First-principles data

With PBEsol + non-self-consistent spin-orbit coupling on rescaled r²SCAN geometries, we obtain for a free-standing 0.72 nm thick (100) film of Nb3Al in Pm-3n (5 atomic layers, both faces Al/Nb-terminated, 300 K, current along the more conductive in-plane <100> axis) (remark: not checked against measurements; functionals differ widely on its moments) a ballistic Landauer conductance per unit width at μ − EF = -0.2 eV of 6.88 G₀/nm, a ballistic Landauer conductance per unit width at μ − EF = -0.1 eV of 6.96 G₀/nm, a ballistic Landauer conductance per unit width at μ − EF = +0.1 eV of 3.59 G₀/nm and a ballistic Landauer conductance per unit width at μ − EF = +0.2 eV of 2.99 G₀/nm.